DFT results

HSE06 gives carbon on the oxygen site with added hydrogen near the interface of a-SiO$_{2}$ on a-InGaZnO$_{4}$ (2.5 Å from interface 2 on the amorphous InGaZnO$_{4}$ side) (remark: one site in one model) a net spin moment (charge state +2) of 1 μB and a largest Hirshfeld spin of one atom, on C (charge state +2) of 0.41 μB.

HSE06 gives Cu_i near the SiO$_{2}$/Si$_{3}$N$_{4}$ interface (0.5 Å into the amorphous SiO2 from interface 2, bonded to 2 N + 2 O at charge +2, bonded to 1 N + 1 O + 2 Si at charge -1) (remark: one site in one model) a net spin moment (charge state -1) of 0.00 μB, a length of the Cu atom's shortest bond, to Si (charge state -1) of 2.238 Å and an intrinsic atomic orbital (IAO) charge of the Cu atom (charge state -1) of 0.51 e.

HSE06 predicts that H-decorated O vacancy near the interface of amorphous Al$_{2}$O$_{3}$ on amorphous SiO$_{2}$ (1.7 Å from interface 1 on the amorphous SiO$_{2}$ side) (remark: one site in one model) has a net spin moment (charge state +1) of 0.00 μB, a length of the H atom's shortest bond, to Si (charge state +1) of 1.453 Å and an intrinsic atomic orbital (IAO) charge of the H atom (charge state +1) of -0.15 e.

HSE06 predicts that Ni-for-P substitution in suspended monolayer black phosphorus (remark: such sites, shapes and spins missed their lab check) has a net spin moment (charge +1) of 0.0 μB, a distance from the Ni atom to its nearest neighbour, P (charge +1) of 2.11 Å, a Bader charge of the Ni atom (charge +1) of 0.15 e, a net spin moment (charge 0) of 1 μB, a distance from the Ni atom to its nearest neighbour, P (charge 0) of 2.20 Å and a Bader charge of the Ni atom (charge 0) of 0.33 e.

HSE06 gives an O-vacancy center plus extra H in the near-interface region of the Al$_{2}$O$_{3}$/Ge(001) structure (depth 0.4 Å into a-Al$_{2}$O$_{3}$ above interface 1, the upper Ge(001) face) (remark: one site in one model; its rebonding leaves an atom further out short of a bond) a net spin moment (charge state -1) of 0.00 μB, a length of the H atom's shortest bond, to Ge (charge state -1) of 1.526 Å and an intrinsic atomic orbital (IAO) charge of the H atom (charge state -1) of -0.01 e.

HSE06-D3(BJ) on r²SCAN+rVV10 geometries gives one Ne atom on free-standing monolayer 1H-MoS2 with two neighbouring S vacancies in the upper face (at the TS for diffusion through the layer) (remark: bonds of the sheet break open; new bonds form within the sheet) a net spin moment of 2 μB, a size of the largest atomic moment that opposes the main one (in its PAW sphere) of 0.55 μB, a size of the largest atomic moment (in its PAW sphere) of 0.74 μB and a computed gap between the filled and empty levels at Γ (in a periodic sheet of 79 atoms) of 0.70 eV.

HSE06+D3(BJ) predicts that a tungsten vacancy close to the a-Al$_{2}$O$_{3}$/ML-WSe$_{2}$ interface (3.2 Å into monolayer WSe$_{2}$ from interface 2, site bonded to 6 Se) (remark: one site in one model; the carrier is trapped on other atoms nearby) has a net spin moment (charge state -4) of 2 μB, a shortest distance across the vacancy, Se-Se (charge state -4) of 3.18 Å and a largest Hirshfeld spin of one atom, on W (charge state -4) of 0.52 μB.

HSE06 gives an O vacancy plus S close to the interface between monoclinic-phase HfO$_{2}$(001) and amorphous SiO$_{2}$ (at a depth of 0.2 Å in monoclinic HfO$_{2}$ from interface 1) (remark: one site in one model; the defect moves or rebonds away from this site) a net spin moment (charge state +1) of 1 μB, a length of the S atom's shortest bond, to Hf (charge state +1) of 2.544 Å, an intrinsic atomic orbital (IAO) charge of the S atom (charge state +1) of -0.27 e and a largest Hirshfeld spin of one atom, on S (charge state +1) of 0.63 μB.

HSE06-D3(BJ) on r²SCAN+rVV10 geometries gives one P atom on an unsupported monolayer of h-BN perforated by a six-atom, one-ring pore with 6 singly H-capped rim atoms (where it comes down on the surface) a net spin moment of 1 μB and a computed gap between the filled and empty levels at Γ (in a periodic sheet of 72 atoms) of 2.52 eV.

RPBE-D3(0) on r²SCAN+rVV10 geometries gives one S atom on free-standing monolayer h-BN with a four-atom hole (one N and its three neighbours) (at the transition state for passing through) (remark: bonds of the sheet break open; the top is no saddle, but the path's highest minimum) a net spin moment of 2 μB, a size of the largest atomic moment that opposes the main one (in its PAW sphere) of 0.17 μB and a size of the largest atomic moment (in its PAW sphere) of 0.38 μB.

HSE06 predicts that C on O's site with added H near the interface of amorphous Al2O3 on amorphous InGa3Zn2O8 (1.8 Å into the amorphous InGa3Zn2O8 from interface 1) (remark: one site in one model) has a net spin moment (charge state +2) of 1 μB and a largest Hirshfeld spin of one atom, on C (charge state +2) of 0.44 μB.

HSE06 gives an N dangling bond back-bonded to two Si with F added, near the interface of Si$_{3}$N$_{4}$ with the polar faces of GaN (5.4 Å deep in a-Si$_{3}$N$_{4}$ on Ga-face GaN (0001), interface 1) (remark: one site in one model; the passivant doesn't stay bonded at the defect; the defect moves or rebonds away from this site) a net spin moment (charge state -2) of 0.00 μB, a length of the F atom's shortest bond, to Si (charge state -2) of 1.579 Å and an intrinsic atomic orbital (IAO) charge of the F atom (charge state -2) of -0.54 e.

HSE06 gives Nb on Sn's site in free-standing monolayer 1T-SnS2 (remark: such sites, shapes and spins missed their lab check) a net spin moment (charge +1) of 0.0 μB, a distance from the Nb atom to its nearest neighbour, S (charge +1) of 2.33 Å, a Bader charge of the Nb atom (charge +1) of 2.09 e, a net spin moment (charge 0) of 1 μB, a distance from the Nb atom to its nearest neighbour, S (charge 0) of 2.38 Å and a Bader charge of the Nb atom (charge 0) of 1.99 e.

RPBE-D3(0) on r²SCAN+rVV10 geometries gives one P atom on free-standing monolayer 1H-WS2 with two S vacancies, one in each face and as close as they can be (where it lands) a net spin moment of 1 μB.

HSE06 predicts that a Ga dangling bond with three N back-bonds plus an added F atom near the interface between HfO$_{2}$ and GaN(0001) (0.7 Å deep in GaN, interface 1, Ga-face (0001) GaN/HfO$_{2}$) (remark: one site in one model; the passivant also bonds to other atoms) has a net spin moment (charge state 0) of 0.00 μB, a length of the F atom's shortest bond, to Ga (charge state 0) of 1.821 Å and an intrinsic atomic orbital (IAO) charge of the F atom (charge state 0) of -0.54 e.

HSE06 predicts that an extra carbon atom in an interstitial position near the SiO$_{2}$/SiC(1-100) boundary (4H polytype) (0.9 Å into the 4H-SiC from interface 1, bonded to 3 C at charge +2, bonded to 3 C + 1 Si at charge -2) (remark: one site in one model; the defect moves or rebonds away from this site) has a net spin moment (charge state -2) of 0.00 μB, a length of the C atom's shortest bond, to C (charge state -2) of 1.534 Å and an intrinsic atomic orbital (IAO) charge of the C atom (charge state -2) of -0.25 e.

HSE06 predicts that interstitial O near SiO$_{2}$ on Si-strained Si$_{0.75}$Ge$_{0.25}$(001) (8.5 Å into the Si0.75Ge0.25 from interface 1, bonded to 2 Si at charge 0) (remark: one site in one model) has a net spin moment (charge state 0) of 0.00 μB, a length of the O atom's shortest bond, to Si (charge state 0) of 1.611 Å and an intrinsic atomic orbital (IAO) charge of the O atom (charge state 0) of -0.92 e.

HSE06 gives an interstitial O atom near the interface of an Al$_{2}$O$_{3}$ layer on Si(001) (5.2 Å into the amorphous Al2O3 from interface 2, the lower (001) face of Si against Al2O3, bonded to 2 Al + 1 O at charge 0, bonded to 3 Al at charge -2) (remark: one site in one model; its depth differs with its charge) a net spin moment (charge state -2) of 0.00 μB, a length of the O atom's shortest bond, to Al (charge state -2) of 1.777 Å and an intrinsic atomic orbital (IAO) charge of the O atom (charge state -2) of -0.90 e.

HSE06 predicts that paired Zr_Mo and O_S substitutionals at adjacent sites in free-standing monolayer 2H-MoS$_{2}$ (remark: may be a broken-symmetry spin state; such sites, shapes and spins missed their lab check) has a net spin moment (charge 0) of 0.0 μB.

RPBE-D3(0) on r²SCAN+rVV10 geometries gives free-standing graphene with a single C vacancy whose 3 rim atoms are replaced by N (in a periodic sheet of 71 atoms) a net spin moment of 0.89 μB.

HSE06 gives a Si vacancy near the Al$_{2}$O$_{3}$/4H-SiC(0001) interface (interface 2: Al$_{2}$O$_{3}$ on C-face 4H-SiC(000-1), depth in SiC: 4.0 Å, nearest neighbors of site: 4 C) (remark: one site in one model; the defect moves or rebonds away from this site) a net spin moment (charge state +1) of 1 μB, a shortest distance across the vacancy, C-C (charge state +1) of 1.57 Å and a largest Hirshfeld spin of one atom, on C (charge state +1) of 0.47 μB.

HSE06 predicts that a Ga vacancy near the interface of SiO2 on GaN(1-100) (6.2 Å into the GaN from interface 2, at a site bonded to 4 N) (remark: one site in one model; the defect moves or rebonds away from this site) has a net spin moment (charge state +2) of 1 μB, a shortest distance across the vacancy, N-N (charge state +2) of 1.42 Å and a largest Hirshfeld spin of one atom, on N (charge state +2) of 0.42 μB.

HSE06+D3(BJ) gives an O vacancy near the interface of amorphous HfO$_{2}$ on single-layer MoS$_{2}$ (interface 2, depth 6.1 Å into a-HfO$_{2}$, 3 hafnium neighbors) (remark: one site in one model) a net spin moment (charge state +2) of 0.00 μB and a shortest distance across the vacancy, Hf-Hf (charge state +2) of 3.85 Å.

HSE06 predicts that interstitial H near the β-Ga$_{2}$O$_{3}$(-201)/a-SiO$_{2}$ interface (0.1 Å into the β-Ga2O3 from interface 2, bonded to 1 O at charge +1, bonded to 1 Ga at charge -1) (remark: one site in one model) has a net spin moment (charge state +1) of 0.00 μB, a length of the H atom's shortest bond, to O (charge state +1) of 0.962 Å and an intrinsic atomic orbital (IAO) charge of the H atom (charge state +1) of 0.42 e.

rev-vdW-DF2 on r²SCAN+rVV10 geometries predicts that one Br atom on free-standing graphene with a divacancy whose 4 rim atoms are replaced by N (at the TS for diffusion through the layer) (remark: the spin state depends on the k-mesh) has a net spin moment of 0.89 μB.

HSE06 gives an O vacancy near the interface of Hf0.5Zr0.5O2/SiO2 on Si(001) (2.7 Å into the amorphous SiO2 from interface 2, the first interface of SiO2 with Hf0.5Zr0.5O2, at a site bonded to 2 Si) (remark: one site in one model) a net spin moment (charge state 0) of 0.00 μB and a shortest distance across the vacancy, Si-Si (charge state 0) of 2.41 Å.

HSE06 predicts that an As_Si substituent at a Si dangling-bond site with three N back-bonds near the Si$_{3}$N$_{4}$/polar-Al$_{0.25}$Ga$_{0.75}$N interfaces (5.1 Å deep in a-Si$_{3}$N$_{4}$ on N-face Al$_{0.25}$Ga$_{0.75}$N (000-1), interface 2) (remark: one site in one model) has a net spin moment (charge state 0) of 0.00 μB, a length of the As atom's shortest bond, to N (charge state 0) of 1.808 Å and an intrinsic atomic orbital (IAO) charge of the As atom (charge state 0) of 0.99 e.

HSE06 gives the N_2O≡Si• dangling bond with added Cl, near the Si$_{2}$N$_{2}$O/Si(001) interface (3.5 Å from interface 1 on the amorphous Si$_{2}$N$_{2}$O side) (remark: one site in one model) a net spin moment (charge state 0) of 0.00 μB, a length of the Cl atom's shortest bond, to Si (charge state 0) of 1.964 Å and an intrinsic atomic orbital (IAO) charge of the Cl atom (charge state 0) of -0.23 e.

HSE06 gives a normal Si-Si bond with 2 extra F atoms near the interface of SiO$_{2}$ on the (001) face of Si$_{0.5}$Ge$_{0.5}$ strained to Si (at a depth of 1.6 Å in the Si$_{0.5}$Ge$_{0.5}$ from interface 1) (remark: one site in one model) a net spin moment (charge state +1) of 1 μB and a largest Hirshfeld spin of one atom, on Ge (charge state +1) of 0.52 μB.

HSE06 predicts that V_O near the interfaces of a HfO$_{2}$/SiO$_{2}$ bilayer on Si(110) (interface 2, first SiO$_{2}$/HfO$_{2}$ contact, site 0.3 Å inside a-SiO$_{2}$, coordinated by 1 Hf + 1 Si) (remark: one site in one model) has a net spin moment (charge state 0) of 0.00 μB and a shortest distance across the vacancy, Si-Hf (charge state 0) of 2.85 Å.

HSE06 gives V_O + H near the Al$_{2}$O$_{3}$/GaN(0001) interface (4.8 Å deep in a-Al$_{2}$O$_{3}$ on Ga-face GaN (0001), interface 1) (remark: one site in one model) a net spin moment (charge state 0) of 1 μB, a length of the H atom's shortest bond, to Al (charge state 0) of 1.655 Å, an intrinsic atomic orbital (IAO) charge of the H atom (charge state 0) of -0.25 e and a largest Hirshfeld spin of one atom, on Al (charge state 0) of 0.36 μB.

HSE06 gives a regular O atom (as a self-trapping site) near the interface of amorphous HfO2 on amorphous In3GaZn2O8 (1.3 Å into the amorphous In3GaZn2O8 from interface 1, at a site bonded to 1 Hf + 2 In) (remark: one site in one model) a net spin moment (charge state 0) of 0.00 μB.